Computed values

| compound | system | method | remark | result |
|---|---|---|---|---|
| pyridine adsorbed on amorphous HfO2 with 6.7 F per nm² | molecular adsorption, coverage 0.84 nm⁻² | ωB97M-V//r2SCAN+rVV10 | not checked against measurements; one small patch, and a learned potential made the glass; the surface is metastable, as it has a lower form | adsorption energy (negative if bound) -1.77 eV |
| the gas-phase dissociation HfH2F2 → HfH2F + F | - | B2GP-PLYP-D3(BJ)//ωB97X-D3(BJ) | not checked against measurements; a structure keeps a stray imaginary mode | 0 K bond dissociation energy 7.26 eV |
| bare β-Si3N4(0001) | band of the symmetric C-H stretch of CH2 bonded to C and N (one mode per cell) at the reacting site after the step Hf(NEtMe)4 → Hf(NEtMe)3* + NEtMe*, 1.5 nm² cell | DFT-PBEsol | not checked against measurements; the product may have lower forms; rough, from few k-points | infrared intensity per cell, sum of the two in-plane polarizations 63 km/mol |
| pristine Rh(111) | O atom (bonded to C, and to Rh of the surface; one of 3 alike) of intact adsorbed dicobalt hexacarbonyl tert-butylacetylene, surface coverage 1.01 nm⁻² | PBEsol ΔSCF on r2SCAN+rVV10 geometries | not checked against measurements; at best metastable, as a reacted form is lower | core-level O 1s binding-energy shift (relative to O bonded to C in gaseous CCTBA, after adding the adsorbate-free surface's work function) -3.30 eV |